Computed values

| compound | system | functional | remark | result |
|---|---|---|---|---|
| hydroxylated m-HfO$_{2}$(001) at a bridging OH coverage of 7.6 nm⁻² | C atom (in C11H24N3Zr; bonded to 3 H, N and Zr) of reacted ZrCp(NMe2)3 (turned into C11H24N3Zr (with H from the slab, on Hf and O)), 0.95 nm⁻² coverage | HSE06 ΔSCF on r2SCAN+rVV10 geometries | its lab check passed, but had no case like this; other products may be lower | C 1s BE (vs. E$_{vac}$ of the adsorbate-free surface, one-point calibration to experiment) 290.25 eV |
| O vacancy with added H near the interface of SiO$_{2}$ on the polar faces of GaN | a-SiO$_{2}$/GaN(000$\bar{1}$) N-face, interface 2, 1.4 Å into the a-SiO$_{2}$ | DFT-HSE06 | one site in one model; includes a wider rearrangement of the stack; the passivant doesn't stay bonded at the defect; a nearby site is lower; a lower state of another sort isn't counted; not checked against measurements | binding energy of H referenced to interstitial H (3.9 Å into the amorphous SiO$_{2}$), Fermi energy at the VBM of GaN, positive = bound -1.49 eV; E$_{B}$ for H relative to H_i 3.9 Å into a-SiO$_{2}$ (E$_{F}$ at GaN midgap, E$_{B}$ > 0 bound) -1.49 eV |
| amorphous In-Ga-Zn oxide (In:Ga:Zn = 2:1:1) | O atom (bonded to 2 In and 2 Ga; 3.11 Å from the defect) at an O vacancy (charge +2; the missing O was bonded to 2 In, 1 Ga and 1 Zn; nearest metals In at 2.1 Å, Ga at 2.4 Å, In at 2.7 Å, Zn at 2.7 Å and In at 3.5 Å) | DFT-r2SCAN | not checked against measurements; a learned potential made the glass; without the cell's charged background, about 0.2 eV higher per unit of positive charge; with the core hole its sign may differ | initial-state O 1s core-level binding energy shift relative to the O average in the defect-free film 0.40 eV; O 1s binding energy shift in the initial-state approximation, relative to the same atom without the defect 0.08 eV |
| Zn-substituted wurtzite BeO (25% cation-site substitution) | fully relaxed, single Be$_{36}$Zn$_{12}$O$_{48}$ SQS | DFT-PBEsol | not checked against measurements | electromechanical coupling coefficient k_t² 1.3 % |
| one Co atom on unsupported monolayer h-BN with a hole formed by removing one N and its three neighbours, its 6 rim atoms each bonded to one H | TS for passing through the sheet | r2SCAN+rVV10 | - | distance of closest approach between Co and H atoms 2.01 Å |
| atomic O adsorbed on Rh(111) precovered with 2.5 Me-amd per nm² | 1.57 nm² cell, Me-amd: N,N'-dimethylacetamidinate | RPBE//rev-vdW-DF2 | the same calculation in rev-vdW-DF2 missed its lab check on clean surfaces; the clean surface's cell may differ in width | ΔΔE_ads vs. clean surface (positive = weaker binding) 0.01 eV |
| sapphire (aluminum(III) oxide) | substitutional technetium impurity at the aluminum site, charge 0, spin 1, about C1 symmetry, nucleus: Tc with 6 O at 2.00 to 2.06 Å, part of the defect and with the most spin | r2SCAN on HSE06 geometries | - | site spin magnetisation (Voronoi-cell integration) 1.612 electrons |
| hydrogenated amorphous silicon, with 10% H (modelled as H12Si108) | reaction Si-H + NH3 → Si-NH2 + H2 of one molecule with one Si-H bond, at one 1.5 Å bond picked as typical, with the attacked Si bonded to H at 1.50, Si at 2.35, Si at 2.36 and Si at 2.36 Å, and the leaving H to 1 Si | r2SCAN+rVV10 | barely checked against measurements; a learned potential made the glass; probably about 0.2 eV too low, to judge by coupled cluster on molecules; the highest of 2 saddles | activation energy E$_{a}$ from the lowest-energy pre-reaction state at the bond 0.37 eV |
| amorphous InGaZnO4 of low density (5.24 g/cm³) | hydroxyl's O at interstitial H (charge +1) | r2SCAN with half a core hole | such values missed their lab check; a learned potential made the glass; some sites aren't minima in HSE06; some sites include a lasting rearrangement of the glass | center of gravity of the O K-edge absorption between 528 and 548 eV, averaged over the 5 sites with 1 In and 1 Ga nearest neighbors (1 eV broadening, calibrated against the experimental ZnO peak) 540.29 eV; mean O K-edge centroid energy for O bonded to 1 In, 1 Ga and 1 Zn (3 sites, 528–548 eV window, 1 eV broadening, calibrated against the experimental ZnO peak) 540.11 eV; E$_{centroid}$ (O K-edge XAS, 528–548 eV, 1 eV broadening, calibrated to expt. ZnO peak, avg. of the 3 sites bonded to 3 Zn) 540.06 eV; mean shift of the O K-edge absorption onset relative to the same atom in the defect-free structure (36 sites) 2.23 eV; shift in the O K-edge onset energy relative to the same atom in the defect-free structure, lowest value among 36 sites 1.42 eV |
| amorphous LaAlO3 | one Ar atom, at one cell's lowest site, centred 2.12 Å from the nearest atom of the undisturbed glass, closest contact Ar to O 2.85 Å | rev-vdW-DF2 on r2SCAN+rVV10 geometries | not checked against measurements; a learned potential made the glass; bonds of the glass change; counted from a lower form of the glass; a structure isn't fully relaxed | energy of solution from the gas phase (negative if energetically favourable) 0.66 eV |
| wet-etch scission of the Si-O linkage of the low-k or silane-monolayer model cluster Si((CH$_{2}$)$_{3}$NH$_{2}$)(OH)$_{2}$-OSiH$_{3}$ by H$_{3}$PO$_{4}$ | 3 additional explicit water molecules, 1 M etchant, associative mechanism | ωB97M-V/C-PCM//B3LYP-D4 | this method missed its lab check | Gibbs energy of activation at 25 °C taken as the largest increase from the reactants or any preceding minimum 51.8 kJ/mol; lg(k/s⁻¹) per bond from Eyring theory at 25 °C and c(etchant) = 1 mol/L 3.7 |
| the product complex of the gas-phase ligand exchange Sc(Me-amd)Cp2 + AlCl3 → ScCp2Cl + Al(Me-amd)Cl2 | singlet; Me-amd: N,N'-dimethylacetamidinate | PW6B95-D3(BJ)//ωB97X-D3(BJ) | not checked against measurements | enthalpy minus the summed enthalpies of the isolated reactants, all at 298 K -196.7 kJ/mol |
| cubic boron nitride | substitutional magnesium impurity at the boron site neighboring a substitutional silicon impurity at the boron site, charge 0, atom: Mg with 4 N at 1.80 to 1.85 Å, part of the defect | r2SCAN ΔSCF | such values missed their lab check, which had only other elements; the frozen core may make Mg's shifts 10 to 20% too large | Mg 2p core-level binding energy shift relative to substitutional Mg on the B site in charge state -1 0.83 eV; initial-state contribution to the Mg 2p core-level shift relative to substitutional Mg on the B site in charge state -1 0.83 eV; final-state contribution to the Mg 2p core-level shift relative to Mg on the B site in charge state -1 0.00 eV |
| interstitial H near the interface of Al2O3 on cation-terminated In0.5Ga0.5As(001) | 0.1 Å into the amorphous Al2O3 from interface 1, the upper cation-terminated (001) face of In0.5Ga0.5As against Al2O3, bonded to 1 O at charge +1, bonded to 1 O at charge -1 | DFT-HSE06 | one site in one model; one charge is only metastable; the H stays a proton, with its electrons on the stack's own atoms; this method missed its lab check; includes rebonding | ΔQ (+1/-1) 17.4 amu^½ Å |
| Ho-doped m-Hf$_{0.5}$Zr$_{0.5}$O$_{2}$ (P21/c), 12.5 cat% Ho, with 3.12% compensating O vacancies | fully relaxed, single Hf$_{14}$Zr$_{14}$Ho$_{4}$O$_{62}$ SQS | HSE06 on r2SCAN+rVV10 geometries | not checked against measurements; 4f levels left out | E$_{HOMO}$ − E$_{HOMO}$(polar Pca2_1 phase), anion-aligned -0.03 eV; CBO with respect to the polar Pca21 phase, aligned at the anions -0.17 eV |
| interstitial H near the interface of amorphous Al2O3 on ZnO(11-20) | 1.9 Å into the amorphous Al2O3 from interface 1, bonded to 1 O at charge +1, bonded to 1 Al at charge -1 | DFT-HSE06 | one site in one model | total spin moment in charge state -1 0.00 μB; nearest-neighbor distance of the H atom, to Al, charge state -1 1.800 Å; q$_{IAO}$(H), charge state -1 -0.29 e |